DFT (PBEsol) run on hexagonal MoTaSi (P-62m) finished: lowest Γ-point phonon frequency excluding acoustic modes (imaginary reported as negative) = 92.47 cm^-1
rVV10 run on monoclinic Zr2Hf3SSe9 (Cm) finished: lowest Γ-point phonon frequency excluding acoustic modes (imaginary reported as negative) = 30.81 cm^-1
DFT-LDA run on hexagonal InCu2Ba (P6_3/mmc) finished: lowest Γ-point phonon frequency excluding acoustic modes (imaginary reported as negative) = 37.68 cm^-1
DFT (PBEsol) run on Sc2Fe2CSn2 (C2/m) finished: lowest Γ-point phonon frequency excluding acoustic modes (imaginary reported as negative) = 85.47 cm^-1
SevenNet-0 (machine-learned potential) run on tetragonal GaNi2Hf2 (P4/mbm) finished: lowest Γ-point phonon frequency excluding acoustic modes (imaginary reported as negative) = 53.16 cm^-1
DFT (PBEsol) run on monoclinic PdMnTe4 (C2/m) finished: lowest Γ-point phonon frequency excluding acoustic modes (imaginary reported as negative) = 50.55 cm^-1
DFT (PBEsol) run on orthorhombic Sc3CP (Cmcm) finished: lowest Γ-point phonon frequency excluding acoustic modes (imaginary reported as negative) = 135.5 cm^-1
rVV10 run on YPSe4 (P-1) finished: lowest Γ-point phonon frequency excluding acoustic modes (imaginary reported as negative) = 50.51 cm^-1
DFT (PBEsol) run on tetragonal Cu2Pt3W (P4/mmm) finished: lowest Γ-point phonon frequency excluding acoustic modes (imaginary reported as negative) = 64.63 cm^-1
DFT (PBEsol) run on Rb4HfTe4 (I-42m) finished: lowest Γ-point phonon frequency excluding acoustic modes (imaginary reported as negative) = 31.21 cm^-1
MACE-MPA-0 (machine-learned potential) run on rhombohedral Sc2SbSe (R-3m) finished: lowest Γ-point phonon frequency excluding acoustic modes (imaginary reported as negative) = 122.7 cm^-1
PET-MAD-S 1.6 (machine-learned potential) run on cubic Cs2PoAt6 (Fm-3m) finished: lowest Γ-point phonon frequency excluding acoustic modes (imaginary reported as negative) = 24.72 cm^-1
PET-OMat-S (machine-learned potential) run on monoclinic MnBa2B2O6 (C2/m) (remark: not the ground state) finished: lowest Γ-point phonon frequency excluding acoustic modes (imaginary reported as negative) = 72.69 cm^-1
PET-OMat-S (machine-learned potential) run on hexagonal Sn2Ga3FeSc3 (P-62m) finished: lowest Γ-point phonon frequency excluding acoustic modes (imaginary reported as negative) = 92.06 cm^-1
DFT (PBEsol) run on orthorhombic LaPSe (Pnma) finished: lowest Γ-point phonon frequency excluding acoustic modes (imaginary reported as negative) = 62.80 cm^-1
DFT (PBEsol) run on Y2RuNi (P4/mmm) finished: lowest Γ-point phonon frequency excluding acoustic modes (imaginary reported as negative) = 91.08 cm^-1